| crystal | case | theory | remark | quadrupole coupling C_Q of ⁶⁷Zn [MHz] | field-gradient asymmetry η |
|---|---|---|---|---|---|
| underdense amorphous InGaZnO4 of density 5.53 g/cm³ | Zn atom (bonded to 4 O; 3.73 Å from the defect) at an O vacancy (charge +2; the missing O was bonded to 2 Ga and 3 Zn; nearest metals Zn at 2.1 Å, Ga at 2.2 Å, Zn at 2.4 Å, Zn at 2.4 Å and Ga at 2.8 Å) | r2SCAN meta-GGA | such values missed their lab check; a learned potential made the glass; includes a lasting rearrangement of the glass; the sign means little, as η is near 1 | 17.1 | 0.97 |